Formula & Space group & System & Functional & Remark & Result \\
\hline
the reaction (CH3)3CNH2* → CH3C(CH2)(CH3)NH2* + H* on Mo(110) precovered with 10.7 O per nm² & - & 1.12 nm² cell & RPBE//rev-vdW-DF2 & the layer has a lower arrangement that the search missed; the layer rearranges into a higher form than its reference, and a lower one may exist; any barrier to entering the layer is left out & ETS − E(gas-phase reactant) 1.02 eV \\
4H-silicon carbide & - & As_Si–Cl_C, energetically preferred configuration in each charge state & r2SCAN & not checked against measurements & V_rel (q = +2, EF = VBM) 15.4 Å^3; Ω_rel for q = +2 with EF at the conduction-band minimum 16.1 Å^3; dE_f/dε_∥ ((001) biaxial strain, tension positive, charge state +2, EF = E_VBM) -476 meV/%; strain derivative of the defect formation energy for uniaxial stress along [100] (tensile strain positive), charge state +2, EF at the VBM, minimum over defect orientations -200 meV/%; upper limit over orientations of the formation energy vs. tensile strain slope, uniaxial stress along [100], charge +2, Fermi energy at the valence band edge -172 meV/% \\
amorphous Ga-Zn oxide (Ga:Zn = 2:1) & - & Ga atom (bonded to 4 O; 3.14 Å from the defect) at interstitial H (charge -1; as H on metal; nearest metals Ga at 1.6 Å, Ga at 2.5 Å, Zn at 2.6 Å, Ga at 2.9 Å and Ga at 3.1 Å) & r2SCAN & not checked against measurements; a learned potential made the glass; usually not the lowest form at this charge; without the cell's charged background, about 0.2 eV higher per unit of positive charge; with the core hole its sign may differ & initial-state Ga 1s core-level binding energy shift relative to the Ga average in the defect-free film -0.22 eV; initial-state chemical shift of the Ga 1s XPS binding energy from the same atom's defect-free value -0.19 eV \\
Cl-terminated Si0.5Ge0.5(100)-(2×1) (one Cl per dimer atom) & - & O atom (bonded to 2 Si of the surface) of reacted N2O (split into N2 (with no bond to the surface) and O (on Si)), areal coverage of 0.82 per square nanometer & r²SCAN ΔSCF on r²SCAN+rVV10 geometries & one random arrangement of the alloy; other products may be lower & EB(O 1s) (adsorbate-free surface E_vac = 0, calibrated to one experimental line) 537.17 eV \\
rhombohedral lanthanum aluminate & - & Ca_La–N_O, charge +2, atom: Al with 5 O at 1.73 to 2.10 Å and 1 N at 1.84 Å, 1.8 Å from the defect & r2SCAN & - & QTAIM atomic charge of Al in the ground state 2.47 e; Al Bader charge variation ΔQ with respect to the perfect lattice -0.05 e \\
alpha-quartz silica & - & Ga_Si–K_i, spin-1/2 center with charge +1 and roughly C1 symmetry & r²SCAN on HSE06 geometries & HSE06, which gave the structure, may spread the hole too far & combined contribution of all gallium atoms to the net spin magnetisation -0.01 electrons; combined contribution of all potassium atoms to the net spin magnetisation 0.00 electrons; combined contribution of all oxygen atoms to the net spin magnetisation 1.02 electrons; combined contribution of all silicon atoms to the net spin magnetisation -0.01 electrons \\
the reaction Ir(cod)(Cp)* → Ir(cod)* + (Cp)* on Ir(211) & - & cod: 1,5-cyclooctadiene & r²SCAN+rVV10//rev-vdW-DF2 & the same calculation in rev-vdW-DF2 missed its lab check; an adsorbate's ring lies on the surface, and has nearly left its metal; the path may rise further; only an estimate, as no saddle converged & ETS − EIS, with the adsorbed reactant as initial state 1.43 eV \\
fluorinated monoclinic ZrO2(-111), with 18.0 F per nm² & - & reaction Zr(CH3)* + F* + CH4(g) → Zr(CH3)2* + HF(g) at a top Zr atom (originally bonded to 6 F; already out on the surface, 6.4 Å from its lattice site), in a rebuilt form of the surface, 1.33 nm² cell & HSE06-D3(BJ)//r²SCAN+rVV10 & not checked against measurements; includes a rearrangement of the surface; the surface has many rebuilt forms, and lower ones may exist; the surface is metastable, as it has a lower form & reaction energy of the ligand's uptake 2.42 eV \\
the reaction Al(CH3CH(CH2)CH3)2* + RuF5* → Al(CH3CH(CH2)CH3)2F* + RuF4* on Al-terminated RuAl(100) & - & - & rev-vdW-DF2 & this method puts whole depositions too far uphill & reaction energy with each species adsorbed separately -2.59 eV \\
ruthenium & P63/mmc, no. 194 & random substitution of ruthenium by zirconium, c = 12.0/100 per lattice site & PBEsol & - & root-mean-square displacement of atoms from their ideal lattice positions 0.10 angstrom; largest principal strain against the perfect crystal at equal volume, in any cell, uncertain by up to 2 points 0.6 % \\
reaction HfCpNCl* → HfCpCl* + N* on Hf/N-terminated HfN(100) & - & - & optB88-vdW//rev-vdW-DF2 & the same calculation in rev-vdW-DF2 missed its lab check & ETS − EIS, with the adsorbed reactant as initial state 2.57 eV \\
monoclinic ZrO2 & P21/c & Ag on Zr's site, charge -2, spin 1/2, about C1 symmetry, nucleus: Zr with 7 O at 1.99 to 2.28 Å, 3.71 Å from the atom with the most spin & HSE06 & hardly checked against measurements for such a metal; the isotropic part is numerically unsure by about 3 MHz; the isotropic part lacks core polarization & isotropic component of the ⁹¹Zr hyperfine tensor -9.57 MHz \\
H-terminated Ge(100)-(2×1) (one H per dimer atom) & - & etch step (*Ge)2(*GeH)GeH + F2(g) → (*Ge)2(*GeH)GeF + HF(g) (F2 replacing H), 1.28 nm² slab model & HSE06-D3(BJ)//r²SCAN+rVV10 with a CCSD(T) cluster correction & not checked against measurements & reaction energy ΔEr (free reactants → free products) -6.05 eV \\
amorphous phase of In-Ga-Zn-O with 1:3:2 cation stoichiometry & - & O atom (bonded to 1 In and 2 Zn; 3.24 Å from the defect) at interstitial H (charge +1; as a hydroxyl; nearest metals Zn at 2.4 Å, In at 2.5 Å, Zn at 2.6 Å, Ga at 2.8 Å and Zn at 3.5 Å) & LAK on r²SCAN geometries & such values missed their lab check; a learned potential made the glass; the sign means little, as η is near 1 & ¹⁷O NMR quadrupolar coupling parameter C_Q -2.59 MHz \\
bare (110) surface of RuO2 & - & ordered monolayer of the carboxylic acid C9H18O2 (R-COOH → RCOO* + H*, R = octyl, H* on a surface anion) & rev-vdW-DF2 & not checked against measurements; r2SCAN+rVV10's magnetism here may be an artefact; a small difference, which magnifies errors; at one density or more, without spin, though the layer may be magnetic & ΔE per added molecule (2.55 → 3.40 molecules/nm², ΔE < 0 favorable) -2.0 eV \\
gaseous Ga(acac)2 & - & name: bis(acetylacetonato)gallium & G0W0@ωB97X-D3(BJ)//ωB97X-D3(BJ) & not checked against measurements & electron binding energy of occupied level 31, numbered downward from the highest with degenerate levels taken together 17.2 eV; electron binding energy of occupied level 32, numbered downward from the highest with degenerate levels taken together 17.5 eV; electron binding energy of occupied level 33, numbered downward from the highest with degenerate levels taken together 18.3 eV; electron binding energy of occupied level 34, numbered downward from the highest with degenerate levels taken together 18.7 eV; electron binding energy of occupied level 35, numbered downward from the highest with degenerate levels taken together 19.4 eV; electron binding energy of occupied level 36, numbered downward from the highest with degenerate levels taken together 20.2 eV \\